Relaxed structures from a DFT study of B on O's site in Zn2SnO4 (P4122)

They can include metastable forms and reference structures, such as a clean host or a free molecule. Learned potentials proposed many of the starting structures, and made any amorphous part.

A periodic cell (BO63Sn16Zn32, charge -2, atomic moments summing to 0.7 μB), relaxed in r2SCAN with forces of up to 0.21 eV/Å left:
112
Lattice="6.133 6.133 -8.6148 6.133 -6.133 -8.6148 -6.133 6.133 -8.6148" pbc="T T T"
Zn 4.76 6.122 -23.687
O 6.089 4.564 -23.626
O 4.575 3.208 -21.603
O 4.566 6.071 -21.596
O 7.722 3.187 -21.461
Sn 3.083 4.697 -21.53
Zn 6.132 4.754 -21.537
Zn 4.532 7.684 -20.491
O 6.196 4.537 -19.464
O 2.932 4.558 -19.456
Sn 7.576 3.053 -19.395
O 2.93 1.584 -19.297
O 6.198 1.558 -19.333
O 9.073 1.574 -19.304
O 2.908 7.718 -19.3
Zn 4.604 4.582 -18.317
O 1.564 0.063 -17.279
O 7.687 0.124 -17.251
O 1.574 2.937 -17.314
O 7.71 2.91 -17.327
O 1.564 6.206 -17.28
O 1.581 9.073 -17.321
O 4.557 0.073 -17.174
O 10.709 0.068 -17.174
Sn 3.059 1.439 -17.229
Zn 6.129 1.391 -17.229
Sn 9.207 1.436 -17.236
O 4.559 6.196 -17.18
Sn 3.065 7.587 -17.229
O 4.545 2.938 -17.139
Zn 1.554 4.591 -16.151
Zn 7.681 4.517 -16.143
Zn 1.558 10.699 -16.143
O 3.188 1.589 -15.158
O 9.334 1.587 -15.161
O 3.226 7.717 -15.168
Zn 4.729 0.021 -15.066
O -0.062 1.576 -15.124
O 6.063 1.586 -15.12
Sn -1.444 3.071 -15.073
Sn 4.683 3.075 -15.064
Zn 4.734 6.142 -15.066
Zn -1.366 6.157 -15.066
O -0.019 7.705 -15.123
Sn -1.43 9.193 -15.08
O 9.395 -1.528 -14.952
O -0.067 4.57 -15.025
O 3.186 4.552 -14.983
O 6.057 4.565 -15.015
O 6.036 -1.489 -14.93
Zn 1.541 1.567 -13.952
Zn 7.688 1.557 -14.002
Zn 1.585 7.691 -14.007
O 4.561 -2.95 -13.018
O 4.556 -0.064 -12.98
O -1.611 3.199 -13.019
O 4.553 3.205 -13.006
O -1.576 6.069 -12.968
O 4.564 6.068 -12.986
Sn 3.078 -1.461 -12.942
Zn 6.128 -1.354 -12.901
O 1.573 -0.101 -12.924
O 7.717 -0.05 -12.856
Sn 3.058 4.692 -12.896
Zn 0.003 4.776 -12.933
Zn 6.127 4.768 -12.922
O 1.576 6.081 -12.889
O 7.724 -2.925 -12.833
O 1.564 3.208 -12.808
O 7.701 3.21 -12.841
Zn -1.541 7.687 -11.858
Zn 4.57 7.679 -11.858
Zn 4.556 1.545 -11.837
O 2.956 -1.629 -10.882
O -3.224 4.564 -10.853
O -0.025 4.636 -10.928
O 2.958 4.634 -10.87
Sn 7.568 -3.064 -10.773
O 6.199 -1.559 -10.814
Zn 1.421 0 -10.812
Zn 7.52 0.016 -10.765
O -0.002 1.449 -10.832
O 2.95 1.451 -10.774
Sn 7.549 3.076 -10.768
O 6.18 4.576 -10.821
O 6.193 -4.561 -10.715
O 6.201 1.564 -10.734
Sn 1.35 3.049 -10.722
Zn 1.377 6.089 -10.732
Zn 4.558 -1.534 -9.689
Zn 4.536 4.544 -9.668
Zn -1.538 4.581 -9.705
O 1.556 -0.134 -8.737
Zn 0.045 1.281 -8.675
Zn 6.131 -4.76 -8.612
O 4.555 0.063 -8.553
Sn 3.008 1.394 -8.612
Zn 6.111 1.399 -8.618
B 1.494 2.944 -8.57
O 4.56 -3.197 -8.53
O 4.676 2.93 -8.518
O -1.63 2.958 -8.537
Zn 1.543 4.591 -7.511
O -0.077 1.529 -6.465
Sn -1.377 3.08 -6.486
O 3.191 -1.595 -6.373
O 3.319 1.505 -6.421
O -2.924 4.539 -6.393
Zn 1.6 1.571 -5.431
Sn 3.062 -1.426 -4.309
O 1.562 -0.052 -4.255
Zn 1.369 0 -2.157

A periodic cell (BO63Sn16Zn32, atomic moments summing to 0.7 μB), relaxed in r2SCAN with forces of up to 0.26 eV/Å left:
112
Lattice="6.133 6.133 -8.6148 6.133 -6.133 -8.6148 -6.133 6.133 -8.6148" pbc="T T T"
Zn 4.774 6.142 -23.693
O 6.104 4.585 -23.625
O 4.581 3.229 -21.603
O 4.573 6.088 -21.594
O 7.753 3.175 -21.466
Zn 6.138 4.773 -21.534
Zn 4.544 7.698 -20.479
O 2.917 4.563 -19.488
O 6.208 4.574 -19.461
Sn 7.587 3.078 -19.39
O 2.919 1.596 -19.315
O 6.194 1.596 -19.332
O 9.08 1.583 -19.319
O 2.896 7.725 -19.323
Zn 4.565 4.5 -18.376
O 1.551 0.084 -17.297
O 7.696 0.133 -17.288
O 1.562 2.949 -17.34
O 7.712 2.904 -17.326
O 1.562 6.218 -17.279
Sn 3.045 7.614 -17.263
O 1.559 9.083 -17.335
O 4.549 0.104 -17.176
O 10.716 0.076 -17.173
Zn 6.127 1.417 -17.229
Sn 3.042 1.458 -17.236
Sn 9.222 1.45 -17.247
O 4.452 6.113 -17.165
O 4.531 2.945 -17.13
Zn 1.52 4.584 -16.171
Zn 7.665 4.469 -16.097
O 3.177 1.59 -15.153
O 9.335 1.583 -15.168
O 3.356 7.71 -15.183
Zn 4.716 0.074 -15.056
O -0.052 1.588 -15.112
O 6.065 1.627 -15.123
Sn -1.448 3.07 -15.068
Sn 4.658 3.077 -15.051
Zn 4.493 6.031 -15.085
O 0.056 7.72 -15.121
Sn -1.377 9.195 -15.068
O 9.391 -1.55 -14.989
O 6.055 -1.415 -14.999
O -0.054 4.553 -14.99
O 5.985 4.64 -15.035
Zn -1.257 6.154 -15.006
O 3.115 4.508 -14.935
Zn 7.693 1.571 -14.007
Zn 1.636 7.66 -13.973
Zn 1.539 1.589 -13.931
Sn 3.099 -1.491 -12.981
O 4.545 -0.06 -12.967
O -1.609 3.203 -12.999
O 4.536 3.194 -12.981
O 4.516 6.053 -13.006
O 7.716 -2.914 -12.869
Sn 9.209 -1.418 -12.943
Zn 6.137 -1.338 -12.936
O 1.604 -0.101 -12.914
O 7.713 -0.04 -12.875
O 7.676 3.235 -12.859
Zn 0.004 4.686 -12.866
Zn 6.107 4.783 -12.935
O -1.546 6.04 -12.914
Sn 3.025 4.623 -12.818
O 1.578 6.048 -12.847
O 1.535 3.171 -12.681
Zn -1.542 7.698 -11.854
Zn 4.566 7.688 -11.892
Zn 4.513 1.546 -11.806
O 2.987 -1.62 -10.915
Zn 1.516 0.005 -10.871
O -3.265 4.589 -10.869
Sn 7.555 -3.058 -10.8
O 6.188 -1.557 -10.847
Zn 7.501 0.012 -10.778
Sn 7.524 3.082 -10.793
O 2.901 4.549 -10.75
O 0.005 4.611 -10.81
O 6.155 4.586 -10.837
Zn 1.351 6.147 -10.761
O 6.179 -4.554 -10.746
O 0.026 1.476 -10.749
O 6.175 1.565 -10.73
O 2.902 1.57 -10.646
Sn 1.335 3.079 -10.505
Zn 4.577 -1.554 -9.694
Zn -1.617 4.641 -9.719
Zn 4.574 4.548 -9.631
O 1.591 -0.219 -8.763
Zn -0.028 0.886 -8.841
Zn 6.13 -4.726 -8.613
Zn 6.108 1.395 -8.625
O -1.656 2.97 -8.613
O 4.568 -3.194 -8.527
O 4.582 0.035 -8.536
Sn 3.027 1.325 -8.516
O 4.611 2.906 -8.501
B 1.335 2.684 -8.061
Zn -4.582 4.597 -7.559
Zn 1.569 4.68 -7.574
O 0.434 2.019 -7.068
Sn -1.346 3.162 -6.608
O 3.185 -1.6 -6.365
O 3.419 1.474 -6.361
O -2.92 4.548 -6.431
Zn 1.759 1.593 -5.351
O -1.505 3.155 -4.522
Sn 3.052 -1.417 -4.316
O 1.539 -0.03 -4.301
Zn 1.346 0.011 -2.159

A periodic cell (BO63Sn16Zn32, charge +2, atomic moments summing to 0.8 μB), relaxed in r2SCAN with forces of up to 0.13 eV/Å left:
112
Lattice="6.133 6.133 -8.6148 6.133 -6.133 -8.6148 -6.133 6.133 -8.6148" pbc="T T T"
Zn 4.729 6.114 -23.691
O 4.566 3.188 -21.607
O 4.562 6.074 -21.589
O 7.698 3.213 -21.459
Sn 3.078 4.681 -21.493
Zn 6.127 4.763 -21.549
Zn 4.575 7.68 -20.455
O 6.175 1.617 -19.365
Sn 7.555 3.128 -19.39
O 2.918 4.529 -19.441
O 6.17 4.601 -19.433
O 2.927 1.544 -19.277
O 9.043 1.587 -19.322
O 2.955 7.695 -19.282
Zn 4.552 4.563 -18.307
Zn 6.044 1.528 -17.282
Sn 9.216 1.47 -17.262
O 1.563 2.899 -17.309
O 7.702 2.91 -17.322
O 1.564 6.174 -17.282
O 1.589 9.043 -17.301
O 10.642 0.046 -17.181
Sn 3.034 1.421 -17.197
O 4.547 6.155 -17.152
Zn 0.002 7.489 -17.229
Sn 3.057 7.539 -17.214
O 4.57 0.081 -17.138
O 4.526 2.933 -17.135
Zn 1.588 4.55 -16.187
Zn 7.697 4.56 -16.125
Zn 1.544 10.69 -16.138
O 6.088 1.562 -15.159
O 9.314 1.554 -15.196
Zn 4.792 -0.012 -15.064
O -0.074 1.544 -15.135
O 3.194 1.58 -15.134
Sn -1.446 3.037 -15.095
Sn 4.701 3.05 -15.06
O -0.067 4.533 -15.109
Zn -1.391 6.105 -15.09
Zn 4.773 6.113 -15.068
O -0.068 7.662 -15.128
O 3.216 7.666 -15.142
Sn -1.42 9.168 -15.061
O 3.202 4.525 -14.978
O 6.08 4.553 -15.008
O -0.079 10.691 -15.025
O 6.052 -1.622 -14.908
Zn 7.688 1.525 -13.99
Zn 1.541 1.551 -14.006
Zn 1.559 7.735 -14.041
Zn 0.064 4.706 -13.126
O 4.518 -2.957 -12.979
O 4.576 -0.078 -12.997
O -1.508 3.203 -12.999
O 4.568 3.182 -12.995
O 1.572 6.034 -12.97
O 4.592 6.064 -12.979
Sn 3.062 -1.425 -12.934
Zn 6.125 -1.402 -12.868
O 1.556 -0.05 -12.865
O 7.707 -0.082 -12.854
Sn -3.024 4.669 -12.902
Sn 3.114 4.678 -12.925
Zn 6.171 4.734 -12.918
O -1.483 6.007 -12.929
O 7.725 -2.962 -12.824
O 1.519 3.248 -12.773
O 7.753 3.181 -12.828
Zn 4.664 1.518 -11.88
Zn -1.598 7.68 -11.862
Zn 1.407 6.355 -11.075
O 2.924 -1.568 -10.858
O 2.952 4.574 -10.857
Sn 7.562 -3.102 -10.761
O 6.197 -1.593 -10.816
Zn 1.375 -0.007 -10.787
Zn 7.525 -0.029 -10.761
Sn 7.584 3.036 -10.761
O -3.168 4.521 -10.832
O 6.216 4.54 -10.824
O 6.189 -4.603 -10.701
O 3.007 1.479 -10.75
O 6.219 1.54 -10.701
O 0.076 1.627 -10.663
Sn 1.583 2.985 -10.742
O 0.323 4.664 -10.152
Zn 4.583 -1.563 -9.705
Zn 4.617 4.555 -9.678
Zn -1.728 4.558 -9.522
B 1.06 4.968 -9.001
O 1.462 6.257 -8.818
O 1.548 0.032 -8.68
O -4.574 6.162 -8.661
Zn 6.127 -4.791 -8.614
O 4.552 -3.208 -8.55
O 4.564 0.035 -8.556
Zn -0.042 1.277 -8.627
Sn 3.085 1.384 -8.634
O -1.566 2.887 -8.495
O 4.552 2.916 -8.524
Zn 1.562 4.085 -7.255
O -0.007 1.587 -6.562
O 3.183 1.573 -6.547
O 3.219 -1.594 -6.363
Sn -1.461 3.027 -6.417
O -2.933 4.533 -6.382
O 3.204 4.497 -6.325
Zn 1.564 1.516 -5.34
O 1.61 -0.093 -4.234
Zn -1.535 1.55 -3.23
Zn 1.389 -0.025 -2.147

A periodic cell (BO63Sn16Zn32, charge +5), relaxed in r2SCAN with forces of up to 0.26 eV/Å left:
112
Lattice="6.133 6.133 -8.6148 6.133 -6.133 -8.6148 -6.133 6.133 -8.6148" pbc="T T T"
Zn 4.737 6.168 -23.486
O 4.523 3.179 -21.667
O 7.647 3.179 -21.451
Sn 3.043 4.669 -21.458
Zn 6.095 4.666 -21.517
O 4.56 6.029 -21.494
Zn 4.498 7.668 -20.444
Sn 7.516 3.023 -19.378
O 2.893 4.513 -19.43
O 6.133 4.503 -19.412
O 6.138 1.53 -19.322
O 9.013 1.506 -19.291
O 2.937 1.555 -19.298
O 2.904 7.672 -19.289
Zn 4.527 4.511 -18.271
O 7.611 0.048 -17.256
O 7.693 2.899 -17.306
O 1.664 2.957 -17.318
O 1.578 6.155 -17.288
O 1.563 9.064 -17.318
O 4.519 -0.003 -17.154
O 1.441 0.073 -17.212
Sn 3.084 1.395 -17.224
Zn 6.061 1.382 -17.216
Sn 9.122 1.403 -17.249
O 4.498 6.126 -17.152
Zn 0.08 7.425 -17.229
Sn 3.05 7.552 -17.222
O 4.557 2.873 -17.118
Zn 0.174 1.761 -17.022
Zn 7.632 4.508 -16.131
Zn 1.597 4.594 -16.124
Zn 1.558 10.646 -16.09
O 3.175 1.542 -15.156
O 9.364 1.45 -15.206
O -0.147 7.771 -15.245
O -0.091 1.54 -15.089
O 6.049 1.516 -15.099
Sn -1.473 3.041 -15.076
Sn 4.682 3.032 -15.052
O -0.072 4.526 -15.064
Zn -1.345 6.121 -15.074
Zn 4.728 6.109 -15.068
O 3.166 7.677 -15.144
O -0.181 10.732 -15.146
O 3.161 -1.605 -14.955
Zn 4.656 -0.006 -15.018
O 3.215 4.543 -14.983
O 6.044 4.543 -15.009
O 5.977 -1.565 -14.931
O 9.278 -1.51 -14.916
Zn 1.577 1.476 -14.002
Zn 7.652 1.531 -13.96
Zn 1.509 7.693 -14.013
O 4.513 -2.955 -12.978
O -1.547 3.163 -13.019
O 4.524 3.204 -12.963
Sn 3.098 4.708 -12.951
Zn 6.166 4.749 -12.973
Zn 0.002 4.765 -12.987
O -1.556 6.051 -13.027
Sn 3.021 -1.463 -12.886
Zn 6.064 -1.395 -12.859
O 4.498 -0.068 -12.909
O 7.662 -0.097 -12.853
O 1.619 3.211 -12.898
O 7.752 3.161 -12.854
O 4.574 6.064 -12.928
O 7.692 -2.98 -12.821
O 1.498 -0.097 -12.844
O 1.575 6.037 -12.827
Zn -1.549 7.679 -11.9
Zn 4.588 1.561 -11.839
Zn 4.544 7.696 -11.832
Sn 1.332 2.95 -10.962
O 6.355 4.605 -10.956
O -3.145 4.536 -10.896
Sn 7.553 -3.102 -10.774
O 2.873 -1.614 -10.814
O 6.172 -1.629 -10.8
Zn 1.268 -0.096 -10.768
Zn 7.477 -0.027 -10.757
Sn 7.6 3.033 -10.78
O 0.08 4.489 -10.8
Zn 1.258 6.12 -10.766
O 6.176 -4.686 -10.613
O 0 1.521 -10.626
O 2.812 1.564 -10.639
O 6.147 1.588 -10.644
O 2.869 4.38 -10.557
Zn 4.547 -1.657 -9.742
Zn -1.566 4.528 -9.665
Zn 5.876 5.735 -9.561
B 3.618 4.417 -9.382
O 4.119 5.635 -8.893
O 1.497 0.055 -8.654
Sn 3.102 1.219 -8.67
O 4.564 -3.353 -8.554
O 4.631 -0.007 -8.598
Zn -0.12 1.237 -8.593
O 3.892 3.255 -8.649
O -1.56 2.882 -8.517
Zn 1.458 5.045 -7.119
O 3.162 1.607 -6.677
O -0.066 1.573 -6.572
Sn 4.581 3.119 -6.5
O 3.209 -1.622 -6.439
Sn -1.484 3.037 -6.437
Zn 1.528 1.576 -5.434
Sn 3.095 -1.496 -4.364
O 1.63 -0.081 -4.401
Zn 1.702 0.043 -2.424

A periodic cell (BO63Sn16Zn32, charge +4, atomic moments summing to 0.7 μB), relaxed in r2SCAN with forces of up to 0.11 eV/Å left:
112
Lattice="6.133 6.133 -8.6148 6.133 -6.133 -8.6148 -6.133 6.133 -8.6148" pbc="T T T"
Zn 4.742 6.171 -23.501
O 4.518 3.176 -21.682
O 7.651 3.165 -21.459
Sn 3.037 4.665 -21.475
Zn 6.094 4.662 -21.529
O 4.548 6.022 -21.517
Zn 4.504 7.66 -20.45
Sn 7.517 3.023 -19.383
O 2.89 4.517 -19.439
O 6.13 4.497 -19.432
O 6.132 1.538 -19.322
O 9.017 1.513 -19.294
O 2.938 1.57 -19.291
O 2.896 7.674 -19.291
Zn 4.534 4.523 -18.279
O 7.618 0.048 -17.27
Sn 9.13 1.405 -17.256
O 7.687 2.89 -17.308
O 1.662 2.974 -17.31
O 1.563 6.156 -17.285
O 1.555 9.066 -17.325
O 1.446 0.079 -17.196
Sn 3.076 1.399 -17.213
Zn 6.063 1.388 -17.217
Zn 0.049 7.426 -17.244
Sn 3.039 7.548 -17.221
O 4.516 0.006 -17.147
O 4.545 2.883 -17.113
O 4.486 6.122 -17.141
Zn 0.17 1.779 -17.015
Zn 7.626 4.513 -16.139
Zn 1.597 4.614 -16.096
Zn 1.566 10.639 -16.086
O 9.367 1.457 -15.211
O -0.134 7.766 -15.243
O 6.047 1.519 -15.105
O -0.084 1.558 -15.076
O 3.163 1.552 -15.144
Sn -1.479 3.053 -15.068
Zn -1.363 6.132 -15.094
Zn 4.698 6.1 -15.054
O 3.156 7.674 -15.147
O -0.169 10.735 -15.14
O 5.99 -1.585 -14.953
Zn 4.67 -0.014 -15.025
Sn 4.676 3.031 -15.038
O -0.076 4.533 -15.047
O 6.035 4.541 -15.008
O 9.279 -1.522 -14.936
O 3.193 4.525 -14.934
Zn 7.651 1.526 -13.97
Zn 1.506 7.662 -14.001
Zn 1.576 1.523 -13.931
O 4.523 -2.967 -12.988
O -1.569 3.157 -13.018
O 4.54 3.188 -12.958
Zn 6.161 4.75 -12.976
O -1.551 6.047 -13.035
Sn 3.027 -1.474 -12.899
Zn 6.071 -1.405 -12.87
O 1.501 -0.123 -12.876
O 4.515 -0.089 -12.937
O 7.66 -0.101 -12.86
O 7.746 3.163 -12.863
Zn 0.007 4.71 -12.939
Sn 3.086 4.671 -12.875
O 4.561 6.046 -12.918
O 7.684 -2.981 -12.822
O 1.605 3.197 -12.752
O 1.572 6.024 -12.816
Zn -1.55 7.676 -11.911
Zn 4.577 1.536 -11.836
Zn 4.543 7.686 -11.838
O 6.351 4.61 -10.958
O -3.157 4.549 -10.9
Sn 7.546 -3.091 -10.769
O 2.879 -1.633 -10.833
O 6.158 -1.624 -10.792
Zn 1.284 -0.086 -10.802
Zn 7.476 -0.025 -10.764
Sn 7.593 3.04 -10.788
O 0.056 4.516 -10.795
Zn 1.252 6.121 -10.77
O -0.03 1.471 -10.677
O 2.872 1.488 -10.721
O 6.164 1.58 -10.664
Sn 1.336 2.954 -10.742
O 6.185 -4.68 -10.615
O 2.96 4.423 -10.561
Zn 4.524 -1.595 -9.718
Zn -1.573 4.533 -9.664
Zn 5.912 5.74 -9.551
B 3.702 4.448 -9.382
O 4.159 5.679 -8.862
O 1.486 -0.005 -8.681
Sn 3.009 1.301 -8.692
O 4.029 3.289 -8.676
O 4.563 0.059 -8.59
Zn -0.109 1.231 -8.621
O 4.563 -3.333 -8.549
O -1.581 2.881 -8.524
Zn 1.465 4.966 -7.193
O 3.158 1.637 -6.678
O -0.081 1.548 -6.574
Sn 4.602 3.116 -6.525
O 3.196 -1.622 -6.439
Sn -1.48 3.021 -6.448
O -2.959 4.517 -6.351
Zn 1.527 1.582 -5.456
Sn 3.094 -1.49 -4.369
O 1.627 -0.073 -4.408
Zn 1.705 0.065 -2.44

A periodic cell (BO63Sn16Zn32, charge +3), relaxed in r2SCAN with forces of up to 0.17 eV/Å left:
112
Lattice="6.133 6.133 -8.6148 6.133 -6.133 -8.6148 -6.133 6.133 -8.6148" pbc="T T T"
Zn 4.748 6.174 -23.51
O 7.654 3.153 -21.465
Zn 6.091 4.666 -21.53
O 4.533 6.017 -21.533
Zn 4.515 7.651 -20.446
O 2.89 4.517 -19.453
Sn 7.519 3.032 -19.387
O 6.136 4.507 -19.44
O 9.017 1.518 -19.295
O 2.936 1.578 -19.286
O 6.121 1.557 -19.321
O 2.888 7.676 -19.293
Zn 4.541 4.526 -18.288
O 7.621 0.048 -17.286
Sn 9.134 1.404 -17.258
O 7.686 2.884 -17.31
O 1.661 2.987 -17.307
O 1.544 6.156 -17.283
O 1.543 9.07 -17.331
O 1.447 0.093 -17.177
Sn 3.071 1.41 -17.202
Zn 6.068 1.396 -17.214
Sn 3.024 7.547 -17.222
O 4.511 0.015 -17.142
O 4.54 2.891 -17.105
O 4.459 6.108 -17.132
Zn 0.17 1.799 -16.99
Zn 7.623 4.518 -16.145
Zn 1.597 4.624 -16.076
Zn 1.566 10.638 -16.083
O 9.368 1.459 -15.213
O -0.126 7.759 -15.246
O 6.046 1.523 -15.111
O -0.073 1.572 -15.051
O 3.155 1.56 -15.131
Sn -1.482 3.056 -15.065
Zn -1.397 6.143 -15.111
O 3.152 7.668 -15.149
O -0.159 10.739 -15.126
O 9.275 -1.539 -14.959
Zn 4.688 -0.023 -15.032
Sn 4.668 3.031 -15.024
O -0.086 4.542 -15.041
O 6.028 4.537 -15.008
Zn 4.673 6.09 -15.038
O 3.175 4.512 -14.893
Zn 7.651 1.518 -13.977
Zn 1.503 7.641 -14.004
Zn 1.589 1.564 -13.855
O -1.617 9.308 -13.075
O 4.531 -2.98 -13.002
O 4.53 -0.112 -12.966
O -1.583 3.154 -13.017
O 4.556 3.172 -12.951
Zn 6.157 4.749 -12.979
O -1.554 6.044 -13.039
Sn 3.032 -1.487 -12.914
Sn 9.163 -1.477 -12.884
Zn 6.075 -1.417 -12.886
O 1.505 -0.144 -12.905
O 7.658 -0.107 -12.865
O 7.743 3.162 -12.868
Zn 0.017 4.678 -12.912
O 4.553 6.031 -12.911
O 7.673 -2.984 -12.821
Sn 3.084 4.638 -12.809
O 1.578 6.019 -12.808
O 1.599 3.197 -12.64
Zn -1.551 7.674 -11.923
Zn 4.56 1.506 -11.825
Zn 4.534 7.678 -11.846
O 6.354 4.624 -10.959
O 2.892 -1.654 -10.852
O -3.167 4.558 -10.898
Sn 7.541 -3.081 -10.764
O 6.151 -1.616 -10.786
Zn 1.311 -0.056 -10.827
Zn 7.481 -0.022 -10.773
O 2.898 1.41 -10.774
Sn 7.585 3.045 -10.794
O 0.029 4.547 -10.803
Zn 1.235 6.135 -10.778
O -0.047 1.456 -10.695
O 6.175 1.572 -10.682
O 6.187 -4.673 -10.618
O 3.056 4.458 -10.564
Sn 1.319 2.976 -10.543
Zn 4.507 -1.541 -9.706
Zn -1.579 4.538 -9.666
Zn 5.938 5.763 -9.551
B 3.785 4.47 -9.385
O 4.195 5.716 -8.826
O 1.484 -0.04 -8.688
Zn 6.142 1.281 -8.651
Sn 2.928 1.382 -8.717
O 4.156 3.318 -8.695
O 4.504 0.107 -8.586
Zn -0.111 1.189 -8.64
O 4.564 -3.321 -8.545
O -1.601 2.879 -8.532
Zn 1.474 4.86 -7.294
O 3.165 1.649 -6.674
O -0.091 1.525 -6.574
Sn -1.475 3.01 -6.461
Sn 4.618 3.114 -6.541
O 3.188 -1.628 -6.434
O -2.951 4.505 -6.366
O -0.126 4.528 -6.368
Zn 1.531 1.581 -5.476
Sn 3.092 -1.491 -4.366
O 1.624 -0.072 -4.418
Zn 1.709 0.081 -2.459
